Simulation summary

| Crystal | Symmetry | Case | Theory | Electronic DOS in a window of about ±0.4 eV centered on the Fermi energy [states/eV per atom] |
|---|---|---|---|---|
| Ag2Cu3 | P42/m | neutral Ag-on-Cu antisite (next to 6 Ag and 6 Cu), 30-atom cell | PBEsol | 0.281 |
| C4Ge2Si5Sn | #25 | Ge_Sn^×, periodic cell with 48 atoms | GFN1-xTB (tight binding) | 0.056 |